Calculated properties

A Bi-for-Sb substitution (10-fold site) in Ni5 Sb2 [P-1] (sublattice concentration 1/8) was studied in OFR2, where its density of states within about 0.4 eV of the Fermi energy equals 0.784 states/eV per atom.

A Zn-for-Sn substitution in Al1 Pd6 Sn2 [P-62m] (25% Zn doping) was studied in rev-vdW-DF2, where its density of states within about 0.4 eV of the Fermi energy equals 0.396 states/eV per atom.

A neutral Ta vacancy (14-fold site) in a sheet of Ta2Se (54-atom cell) was studied in optB88-vdW, where its density of states within about 0.4 eV of the Fermi energy equals 0.571 states/eV per atom.

A Cd-for-W substitution in beta-tungsten diphosphide (sublattice concentration 1/12) was studied in HSE12, where its density of states within about 0.4 eV of the Fermi energy equals 0.125 states/eV per atom.

Ni substituting for Zn (site 1 of 3) in Mg3La2Zn3 [R3m] (1 in 12) was studied in DFT-HSE06, where its density of states within about 0.4 eV of the Fermi energy equals 0.361 states/eV per atom.

A neutral Mo vacancy defect in molybdenum diarsenide [Cmc21] (36 atoms per supercell) was studied in DFT (LDA), where its density of states within about 0.4 eV of the Fermi energy equals 0.331 states/eV per atom.

Within OFR2, Al3 Zn3 Zr2 [Pmmm] is found to have a density of states within about 0.4 eV of the Fermi energy of 0.284 states/eV per atom.

Within DFT (LDA), a S-for-Te substitution in Sb1 Sc2 Te1 [P4/mmm] (sublattice concentration 1/8) (remark: doubtful) is found to have a density of states within about 0.4 eV of the Fermi energy of 0.499 states/eV per atom.

Within LAK, a Co-for-Ni substitution in Mg5 Ni1 [P-62m] (sublattice concentration 1/6) is found to have a density of states within about 0.4 eV of the Fermi energy of 0.433 states/eV per atom, a spin polarisation of the electronic states near the Fermi level of -8.16 % and a highest spin moment of any atom of 2.018 Bohr magnetons.

A neutral As vacancy defect (site 2 of 3) in Al1 As3 Ga4 N2 [R3m] (30 atoms per supercell) was studied in vdW-DF2, where its density of states within about 0.4 eV of the Fermi energy equals 0.169 states/eV per atom.

Within DFT-PBEsol, a Zr-for-Ir substitution in Ir1 Sn2 [Fm-3m] (sublattice concentration 1/8) is found to have a density of states within about 0.4 eV of the Fermi energy of 0.455 states/eV per atom.

Within DFT-HSE06, Y substituting for Nb in Nb2C [P-3m1] (1 in 18) is found to have a density of states within about 0.4 eV of the Fermi energy of 0.352 states/eV per atom.

Within DFT-r2SCAN, Mn substituting for Ru in RuI3 [P63/mcm] (1 in 6) (remark: doubtful: the cells may be in different spin or electronic states, so their differences needn't come from the stated change) is found to have a density of states within about 0.4 eV of the Fermi energy of 0.637 states/eV per atom.

Al2 Ca4 N1 [I41/amd] was studied in TM, where its density of states within about 0.4 eV of the Fermi energy equals 0.368 states/eV per atom.

Within optB88-vdW, B2 Pt6 Y1 [P6/mmm] is found to have a density of states within about 0.4 eV of the Fermi energy of 0.309 states/eV per atom.

Within DFT-r2SCAN, a neutral Fe-on-Al antisite in Al3 Fe5 [Im-3m] (32 atoms per supercell) is found to have a density of states within about 0.4 eV of the Fermi energy of 0.723 states/eV per atom, a spin polarisation of the electronic states near the Fermi level of -52.75 %, a total spin magnetic moment of the cell of 51.33 Bohr magnetons and a highest spin moment of any atom of 2.786 Bohr magnetons.

Within HISS, Ba2 Ga1 Pt1 [R3m] is found to have a density of states within about 0.4 eV of the Fermi energy of 0.756 states/eV per atom.

Hf9In2Ga25 [Imm2] (middle pair) was studied in DFT-r2SCAN, where its density of states within about 0.4 eV of the Fermi energy equals 0.254 states/eV per atom and its energy change ΔE on forming the pair from isolated defects equals -0.058 eV.

Within r2SCAN-L, ordered Sr0.5Ca0.5Si2 [P-3m1] is found to have a density of states within about 0.4 eV of the Fermi energy of 0.164 states/eV per atom.

Within r2SCAN+SOC, a Cd-for-Zn substitution in Ag5 Ca2 Zn2 [P4/mmm] (sublattice concentration 1/8) is found to have a density of states within about 0.4 eV of the Fermi energy of 0.366 states/eV per atom.

A neutral Zr-on-Ta antisite in Zr2TaRh [P4/mmm] (32-atom cell) was studied in optPBE-vdW, where its density of states within about 0.4 eV of the Fermi energy equals 0.928 states/eV per atom.

L12 VPd3 was studied in DFT-HSE06 (remark: not the ground state; doubtful: the run may have ended in a false, metastable or unconverged electronic or spin state), where its density of states within about 0.4 eV of the Fermi energy equals 0.734 states/eV per atom, its spin polarisation of the electronic states near the Fermi level equals 41.39 % and its highest spin moment of any atom equals 2.047 Bohr magnetons.

Ag1 Cu8 [C2/m] was studied in DFT-r2SCAN, where its density of states within about 0.4 eV of the Fermi energy equals 0.283 states/eV per atom.

A neutral Si vacancy defect (site 3 of 3) in C1 Si3 Sn2 [Cm] (36 atoms per supercell) was studied in HISS, where its density of states within about 0.4 eV of the Fermi energy equals 0.153 states/eV per atom.

Within vdW-DF3-opt1, a Bi-for-Zr substitution in ordered Zr0.5Ti0.5Te2 [P2/m] (sublattice concentration 1/4) is found to have a density of states within about 0.4 eV of the Fermi energy of 0.385 states/eV per atom.

Within DFT-PBEsol, a Pt-for-Pd substitution in Ca6 Ge1 Pd2 [P31m] (sublattice concentration 1/6) is found to have a density of states within about 0.4 eV of the Fermi energy of 0.606 states/eV per atom.

Within vdW-DF3-opt2, a Re-for-W substitution in Ti1 W3 [R-3m] (sublattice concentration 1/24) is found to have a density of states within about 0.4 eV of the Fermi energy of 0.794 states/eV per atom.

Within BEEF-vdW, ordered Ag2Te0.5Se0.5S2 [Cm] is found to have a density of states within about 0.4 eV of the Fermi energy of 0.477 states/eV per atom.

An Ag-for-Cu substitution (site 1 of 2) in Cu3 Rh1 [I4/mmm] (sublattice concentration 1/24) was studied in HISS, where its density of states within about 0.4 eV of the Fermi energy equals 0.270 states/eV per atom.

A Ta-for-Nb substitution in Nb1 Pd3 Zn2 [P4/mmm] (sublattice concentration 1/4) was studied in r2SCAN+SOC, where its density of states within about 0.4 eV of the Fermi energy equals 0.397 states/eV per atom.

Within vdW-DF-C09, a neutral Se vacancy defect (site 1 of 2) in Ge1 Sc4 Se3 [I4/mmm] (32 atoms per supercell) is found to have a density of states within about 0.4 eV of the Fermi energy of 0.447 states/eV per atom.

Within mBEEF, a neutral Mg-on-Ir antisite in Cu3 Ir1 Mg2 [R-3m] (24 atoms per supercell) is found to have a density of states within about 0.4 eV of the Fermi energy of 0.361 states/eV per atom.